We ran scalar-relativistic r2SCAN on an isolated neutral Ge–Pb atom pair (lowest potential curve found, separated-atom asymptote set to zero) (remark: not checked against measurements; lacks spin-orbit coupling, which matters here) and found that its pair interaction energy at an interatomic distance of 1.8 Å is 4.215 eV, its pair interaction energy at an interatomic distance of 2 Å is 0.299 eV, its pair interaction energy at an interatomic distance of 2.2 Å is -1.651 eV and its pair interaction energy at an interatomic distance of 2.4 Å is -2.310 eV.

We ran HSE06 ΔSCF on r2SCAN geometries on an O atom (neighbours Zn at 2.00 Å (which has 4 O), In at 2.02 Å (5 O), In at 2.11 Å (6 O); 2.62 Å from the defect) at an O vacancy holding two H (charge 0; as two H on metals; the missing O was bonded to 2 In and 1 Ga; nearest metals Ga at 1.9 Å, In at 2.0 Å, In at 2.5 Å, Zn at 3.1 Å and Ga at 3.4 Å) in a-InGaZnO<sub>4</sub> (cooling rate 3 K/ps) (remark: not checked against measurements; a learned potential made the glass) and found that its O 1s XPS binding energy shift vs. the mean over O atoms in the defect-free film is -0.69 eV.